{"compound": "reaction Mo((CH3)3CN)2(N(CH3)2)2* → Mo((CH3)3CN)2(N(CH3)2)* + N(CH3)2* on Mo(110) precovered with 2.3 (CH3)3CN per nm²", "system": "lateral cell area: 1.75 nm²", "method": "rev-vdW-DF2", "remark": "this method missed its lab check on clean surfaces' barriers", "forward barrier E_a,fwd, referenced to the adsorbed reactant [eV]": 0.50, "apparent activation energy relative to the gas-phase reactant [eV]": -1.28, "transition-state destabilisation relative to the clean surface, both energies referenced to the gas (positive = less stable) [eV]": 2.69}
{"compound": "monoclinic HfO2 (P21/c) missing 3.12% of its O atoms, with the resulting vacancies uncompensated", "system": "lattice-matched to the (111) plane of the polar phase at 0% biaxial strain, in its own lowest-energy orientation, Hf32O62 supercell", "method": "HSE06 on r²SCAN+rVV10 geometries", "remark": "not checked against measurements; the monoclinic phase is strongly distorted", "ΔE_HOMO relative to the polar Pca2_1 film, aligned at the anions [eV]": 0.34, "conduction band minimum relative to that of the polar Pca21 film (aligned at the anions) [eV]": 0.28}
{"compound": "otherwise bare β2(2×4)-reconstructed InAs(001) surface", "system": "reaction H2(g) + CH3* → H* + CH4(g) (exchange with a surface group; the molecule's H atom bonds to the surface group's C atom, and the rest of the molecule stays on the surface) at a surface In atom at the trench's edge, neighbouring As capped by H, 2.96 nm² simulation cell", "method": "RPBE//r²SCAN+rVV10", "remark": "not checked against measurements", "activation energy from the adsorbed state [eV]": 1.52, "E_TS relative to separated reactants [eV]": 1.58, "E_a,rev (from adsorbed products) [eV]": 1.52, "maximum uphill energy along the full pathway through desorption, from any state to any later one [eV]": 1.58}
{"compound": "hydrolysis of the Si-N bond of SiF2-NH in ring SiF2NH(SiH2NH)3, a cluster model of silicon nitride, in water", "system": "associative pathway in pure water, 3 extra explicit H2O", "method": "ωB97M-V/SMD//B3LYP-D4", "remark": "this method missed its lab check", "ΔE_elec of the adduct intermediate Int3 vs. separated reactants [kJ/mol]": -61.3, "electronic energy of the fourth transition state (Si–N bond breaking) with respect to the isolated reactants [kJ/mol]": -37.0, "electronic energy of the product complex relative to the isolated reactants [kJ/mol]": -86.6}
{"compound": "V_O defect in the vicinity of the interface between Al2O3 and the Ga-terminated (001) surface of GaAs", "system": "5.9 Å into the amorphous Al2O3 from interface 2, the lower cation-terminated (001) face of GaAs against Al2O3, at a site bonded to 3 Al, Fermi level at the VBM of GaAs, against O2 molecules", "method": "HISS", "remark": "one site in one model; not checked against measurements", "formation energy of the +1 charge state [eV]": 5.47, "formation energy of the 0 charge state [eV]": 6.67}
{"compound": "neutral Lu atom interacting with a neutral Ta atom in vacuum", "system": "most stable electronic state found", "method": "scalar-relativistic r²SCAN", "E(HOMO) at a distance of 1.5 Å [eV]": -3.33, "E(HOMO) at a distance of 1.6 Å [eV]": -3.22, "E(HOMO) at a distance of 1.8 Å [eV]": -2.93, "E(HOMO) at a distance of 2 Å [eV]": -3.41, "E(HOMO) at a distance of 2.2 Å [eV]": -3.37}
{"compound": "hafnium (Hf)", "space_group": "P63/mmc", "system": "under [10-10] uniaxial tensile stress", "method": "r²SCAN", "frequency of the softest non-translational phonon mode in a small supercell under 5% tensile strain (negative values denote imaginary modes) [THz]": 0.84}
{"compound": "aqueous conversion of [Ce(H2PO2)(H2O)7]²⁺ (dodecahedral, doublet, ligand bound by 1 O) to [Ce(H2PO2)(H2O)6]²⁺ (pentagonal bipyramidal, doublet, ligand bound by 1 O)", "system": "balanced by liquid water; ligand, in any protonation state: hypophosphite", "method": "ωB97M-V/SMD//B3LYP-D4 with no outer waters", "remark": "not checked against measurements", "change in standard Gibbs free energy at 25 °C [kJ/mol]": 12.0}
{"compound": "amorphous In-Zn-O with In:Zn = 5:1", "system": "In atom (bonded to 7 O; 3.64 Å from the defect) at an O vacancy holding one H (charge +1; as H on metal; the missing O was bonded to 3 In and 1 Zn; nearest metals In at 2.1 Å, In at 2.2 Å, In at 2.6 Å, Zn at 3.3 Å and In at 3.4 Å)", "method": "r²SCAN", "remark": "not checked against measurements; a learned potential made the glass; without the cell's charged background, about 0.2 eV higher per unit of positive charge; with the core hole its sign may differ", "initial-state In 1s core-level shift (CLS) from the mean In binding energy in the defect-free film [eV]": -0.16, "initial-state In 1s core-level shift (CLS) from the same atom's binding energy in the pristine structure [eV]": 0.02}
{"compound": "rutile GeO2 (P42/mnm) doped with Nb on 4.17% of the Ge sites (1.5×10²¹ cm⁻³)", "system": "periodic array of neutral dopants, at the undoped r2SCAN lattice, site symmetry mmm", "method": "r²SCAN", "remark": "not checked against measurements", "mean NN distance d_NN of Nb [Å]": 1.998, "shortest Nb nearest-neighbor distance [Å]": 1.989, "max. Nb NN distance [Å]": 2.002, "Nb displacement from the substitutional site [Å]": 0.00, "net magnetic moment per dopant [Bohr magnetons]": 1, "⟨d_NN⟩ of the replaced atom in the pure host [Å]": 1.888}
{"compound": "iridium (Ir)", "space_group": "Fm-3m", "system": "Rh randomly substituted for Ir, 5.8 defects per 100 lattice sites, static lattice, directionally averaged", "method": "LDA + Kubo-Greenwood on PBEsol geometries", "remark": "the extrapolation to zero broadening is over 20% unsure; spin-orbit coupling, which is left out, would probably raise it", "ρ_res [micro-ohm cm]": 0.90, "residual resistivity per unit defect concentration [μΩ cm per % of sites]": 0.16}
{"compound": "amorphous In-Ga-Zn oxide (In:Ga:Zn = 5:1:3)", "system": "In atom (bonded to 5 O; 3.92 Å from the defect) at interstitial H (charge -1; as H on metal; nearest metals In at 1.8 Å, In at 1.9 Å, Zn at 2.8 Å, Ga at 2.9 Å and Zn at 3.2 Å)", "method": "HSE06 on r²SCAN geometries", "remark": "such values missed their lab check, which had only other elements; a learned potential made the glass; usually not the lowest form at this charge; the sign means little, as η is near 1", "quadrupole coupling constant C_Q of ¹¹⁵In [MHz]": -267}
{"compound": "orthorhombic (Pca2_1) HfO2(001) ferroelectric capacitor with N-terminated HfN(111) electrodes at zero bias", "system": "t_FE = 8 cation layers, B1-HfN strained to the FE lattice, abrupt monodomain model, P vs. cubic fluorite", "method": "TASK on r²SCAN+rVV10 geometries", "remark": "the same calculation in HSE06 missed its lab check; the electrode is strained by up to 5.8%; an electrode reconstructed", "electron Schottky barrier height with polarization pointing away from the interface [eV]": 2.73, "electron Schottky barrier height with polarization pointing toward the interface [eV]": 2.98, "p-type Schottky barrier with polarisation pointing away from the interface [eV]": 3.18, "E_F − E_V at the interface that the polarisation points towards [eV]": 2.93}
{"compound": "rutile SnO2", "space_group": "P42/mnm", "system": "Co on Sn's site, charge +1, spin 1, about C2v symmetry, nucleus: Sn with 6 O at 2.06 to 2.09 Å, 3.15 Å from the atom with the most spin, mean of 2 alike", "method": "r²SCAN on HSE06 geometries", "remark": "the ground state is unsure", "atomic spin population (Voronoi partitioning) [electrons]": -0.004}
{"compound": "zincblende cadmium sulfide", "system": "rhodium at the cadmium position, best-case growth conditions for incorporation, μ_Rh = -0.25 eV and μ_Cd = -0.72 eV with the elemental standard states as zero", "method": "r²SCAN with HSE06 band edges", "remark": "not checked against measurements", "defect formation energy ΔH_D,q (q = +2, E_F = E_V) [eV]": 0.80, "defect formation energy ΔH_D,q (q = +1, E_F = E_V) [eV]": 1.10, "defect formation energy ΔH_D,q (q = 0, E_F = E_V) [eV]": 1.82, "defect formation energy ΔH_D,q (q = -1, E_F = E_V) [eV]": 4.08, "formation energy with the Fermi level at midgap [eV]": 1.82}
{"compound": "bare (0001)-oriented cobalt surface", "system": "surface Co atom (bonded to 9 Co, and to O of the adsorbate; 0.1 Å above the adsorbate-free surface's top heavy atom; one of 3 alike) beside intact adsorbed OH, areal coverage of 1.19 per square nanometer", "method": "PBEsol ΔSCF on r²SCAN+rVV10 geometries", "remark": "its calibration, in a metal, may not carry over; about the mean of a spin-split line", "Co 2p3/2 core-level binding energy relative to E_F (calibrated against one experimental peak) [eV]": 778.19}
{"compound": "Ge(GeH3)3-GeH3 + H2O2 reaction in water (Ge–Ge bond oxidation, Ge cluster model)", "system": "oxidation in a single elementary step, 1 molar etchant, 3 more waters included explicitly", "method": "PBE0-D3(BJ)/SMD//B3LYP-D4", "remark": "this method missed its lab check", "Gibbs energy of the transition state relative to the separated reactants (2 Ge-O bonds form, Ge-Ge breaks and O-O breaks, 25 °C) [kJ/mol]": 164.4}
{"compound": "cubic diamond (carbon)", "system": "silicon-beryllium pair (Si_C–Be_C), charge -1, spin 1/2, about C3v symmetry, nucleus: Be with 3 C at 1.61 Å and 1 Si at 1.86 Å, part of the defect, 1.86 Å from the atom with the most spin", "method": "HSE06", "isotropic part of the beryllium-9 hyperfine coupling tensor [MHz]": -18.3, "⁹Be anisotropic hyperfine parameter b (A∥ = a + 2b) [MHz]": -5.51, "e²qQ/h (⁹Be) [MHz]": 1.68, "η": 0.00, "atomic spin population (Voronoi partitioning) [electrons]": 0.233, "spin-up minus spin-down s occupation in the atom's PAW sphere [electrons]": 0.015}
{"compound": "amorphous SiO2 bearing 2.1 trimethylsiloxy (OSiMe3) groups and 2.1 OH groups per nm²", "system": "one impact of a neutral 50 eV Ar atom, normally incident, aim offset 0.1 Å from the highest Si atom, line passing H (1.8 Å above the top) at 1.55 Å and H (1.9 Å above the top) at 1.67 Å, slab 0 K, at peak projectile force", "method": "PBEsol on r²SCAN geometries", "remark": "not checked against measurements; one trajectory, not a mean; a learned potential made the glass", "E_pot relative to the resting slab plus the isolated projectile [eV]": 25.46}
{"compound": "Ni2Al3", "space_group": "P-3m1", "system": "free-standing [0001] NW (diameter 1.19 nm), 40-atom Al24Ni16 repeat unit, axial transport at 300 K", "method": "r²SCAN", "remark": "not checked against measurements", "G_ball [G₀]": 9.03, "ballistic conductance per unit area [×10¹⁵ S/m²]": 0.631, "specific ballistic conductance (G/A) divided by its bulk value": 1.48, "conductivity ratio σ/σ_bulk assuming equal, constant relaxation times": 0.885}
{"compound": "aluminum nitride (AlN)", "system": "oxygen-carbon pair (O_N–C_N), charge +1, spin 1/2, about C1 symmetry, nucleus: O with 4 Al at 1.93 to 1.96 Å, part of the defect, 3.13 Å from the atom with the most spin", "method": "HSE06", "¹⁷O A_iso [MHz]": 1.76, "¹⁷O anisotropic HFCC A_aniso (A∥ = A_iso + 2A_aniso) [MHz]": -0.10, "atomic spin population (Voronoi partitioning) [electrons]": -0.002, "site-projected net spin of p character (PAW sphere) [electrons]": -0.001}
{"compound": "amorphous SrTiO3 with one added Ir atom", "system": "for q = +2, averaged over cells with only the lowest-energy site of each counted", "method": "r²SCAN", "remark": "a learned potential made the glass", "q_Bader(Ir) [e]": 0.86, "net spin moment [Bohr magnetons]": 1}
{"compound": "beta-Ga2O3", "space_group": "C2/m", "system": "Li on Ga's site next to a vacancy of O, charge +1, spin 1/2, on the Ga site with 4 O at a mean 1.84 Å and the O site with 3 Ga at a mean 1.91 Å, about C1 symmetry, nucleus: Ga with 4 O at 1.83 to 1.89 Å, 1.89 Å from the atom with the most spin", "method": "HSE06", "remark": "the isotropic part lacks core polarization", "⁶⁹Ga principal hyperfine coupling constant (smallest in magnitude) [MHz]": -73.4, "intermediate-magnitude principal value of the ⁶⁹Ga hyperfine tensor [MHz]": -76.2, "principal value of A(⁶⁹Ga) with the greatest magnitude [MHz]": -78.7}
{"compound": "hexagonal boron nitride", "system": "nitrogen-nitrogen pair (N_B–N_B), at the measured lattice, charge -1, spin 1/2, about C1 symmetry, nucleus: N with 2 N at 1.42 Å, part of the defect and with the most spin", "method": "PBEsol on HSE06 geometries", "remark": "a lower, rearranged state exists", "isotropic part of the nitrogen-14 hyperfine tensor [MHz]": 30.8, "¹⁴N dipolar HFCC A_dip (A∥ = A_iso + 2A_dip) [MHz]": 27.9, "C_Q(¹⁴N) [MHz]": 4.83, "atomic spin population (Voronoi partitioning) [electrons]": 0.467}